Calculated properties

Cu2MgF8 (P21/c, No. 14) was studied in r2SCAN, where its me* equals 2.10 m₀. Ca5Ni15B4 (P63/mmc, No. 194) was studied in r2SCAN, where its mean Bader effective charge QB of Ca equals 1.30 e, its mean Bader effective charge QB of Ni equals -0.36 e and its mean Bader effective charge QB of B equals -0.30 e. Within r2SCAN, TaMoSi (P-62m, No. 189) is found to have an interband imaginary permittivity ε″ at 3 eV of 24 and an interband imaginary permittivity ε″ at 5 eV of 12. La2Zn3Ga4Sn (P-4m2, No. 115) was studied in r2SCAN, where its mean La Bader volume equals 23.5 Å^3, its mean Zn Bader volume equals 17.6 Å^3, its mean Ga Bader volume equals 20.3 Å^3 and its mean Sn Bader volume equals 25.3 Å^3. Mg8IrPd2 (Immm) was studied in r2SCAN (remark: metallic, and in good metals electrons carry most of the heat), where its B/G ratio equals 2.31, its longitudinal acoustic velocity equals 4.82 km s⁻¹, its transverse speed of sound equals 2.53 km s⁻¹, its average speed of sound equals 2.82 km s⁻¹, its θ_Debye equals 321 K and its κL,min equals 0.80 W/m·K. K3Dy2YO6 (C2/m, No. 12) was studied in r2SCAN (remark: 4f levels left out), where its theoretical minimum direct band gap equals 4.61 eV. Hf3Fe2In (P4/mmm, No. 123) was studied in r2SCAN, where its EFG tensor eigenvalue Vzz for Fe equals 1.59 ×10²¹ V/m², its Fe-site field-gradient asymmetry parameter equals 0.00, its EFG tensor eigenvalue Vzz for In equals -3.95 ×10²¹ V/m², its In-site field-gradient asymmetry parameter equals 0.00, its magnitude of CQ(In) equals 73.7 MHz and its highest pure quadrupole resonance frequency of indium equals 12.3 MHz. α-PdCl2 (Pnnm) was studied in r²SCAN+rVV10, where its second-order elastic constant C44 equals 18.9 GPa, its second-order elastic constant C55 equals 2.7 GPa and its second-order elastic constant C66 equals 8.1 GPa. Within r2SCAN, InRhIrO6 (P-31c, No. 163) is found to have a PDOS(EF) of indium 5s orbitals per eV per atom of In of 0.015, a PDOS(EF) of indium 5p orbitals per eV per atom of In of 0.018, a PDOS(EF) of rhodium 4d orbitals per eV per atom of Rh of 0.65, a PDOS(EF) of iridium 5d orbitals per eV per atom of Ir of 0.32 and a PDOS(EF) of oxygen 2p orbitals per eV per atom of O of 0.14. PdCd2In (P63/mmc, No. 194) was studied in r2SCAN, where its colour parameter L* equals 86, its a* (CIELAB colour) equals 0.00, its color parameter b* equals -1 and its C*ab equals 1. Hg(PF6)I (P1) was studied in r²SCAN+rVV10 shifted to the HSE06 gap, where its 589 nm refractive index along an indicatrix axis inclined at 26° to b equals 1.59, its n(589 nm) at 21° from c equals 1.72 and its a-axis refractive index at 589 nm equals 2.42. Within r2SCAN, FeBe5 (F-43m, No. 216) is found to have a mean Bader effective charge QB of Fe of -1.38 e and a mean Bader effective charge QB of Be of 1.28 e.